First-principles data

(111)Si/SiO2 structure (model no. 2), Si atom (bonded to 1 H at 1.46 Å and 3 O at 1.61 to 1.62 Å; 1.2 Å into the amorphous SiO2 from the interface) in a stack / r2SCAN ΔSCF on HSE06 geometries (remark: atoms' shifts narrowly missed their lab check; one small model of the interface; the frozen core made Si's shifts 12% too large in test molecules; includes this model's interface dipole) / core-level Si 2p binding-energy shift (relative to the mean line inside the Si) 2.94 eV
diamond cubic Si (Fd-3m), technetium in an interstitial position, charge +1, atom: Si with 4 Si at 2.33 to 2.40 Å and 1 Tc at 2.43 Å, 2.4 Å from the defect / HSE06 ΔSCF on r2SCAN geometries (remark: such values missed their lab check; one k-point can split like atoms by about 0.3 eV; the frozen core may make Si's shifts 10 to 20% too large) / core-level Si 2p binding-energy shift (relative to the perfect crystal) 0.71 eV
model 2 of the polar SiO2/4H-SiC interfaces, Si atom (bonded to 4 C at 1.84 to 1.92 Å; 1.8 Å from the defect's centre; 1.3 Å into the 4H-SiC from the interface at the C face (000-1) of 4H-SiC) at a C dangling bond (backed by three Si) (charge 0; spin moment 1 μB; 0.9 Å into the 4H-SiC from the interface at the C face (000-1) of 4H-SiC) in a stack / HSE06 ΔSCF (remark: atoms' shifts narrowly missed their lab check; one small model of the interface; the mean of any spin-split line; the frozen core made Si's shifts 12% too large in test molecules) / core-level Si 2p binding-energy shift (relative to the same atom without the defect) -0.01 eV
SiO2/Si0.75Ge0.25(110) stack with the Si0.75Ge0.25 coherently strained to silicon, Si atom (bonded to 1 H at 1.65 Å, 3 Si at 2.33 to 2.34 Å and 1 Ge at 2.56 Å; bonded to the added H; 8.5 Å into the Si0.75Ge0.25 from the interface) at interstitial H (charge -1; 8.5 Å into the Si0.75Ge0.25 from the interface) in a stack / r2SCAN ΔSCF on HSE06 geometries (remark: atoms' shifts narrowly missed their lab check; one small model of the interface; the frozen core made Si's shifts 12% too large in test molecules) / core-level Si 2p binding-energy shift (relative to the same atom without the defect) -0.46 eV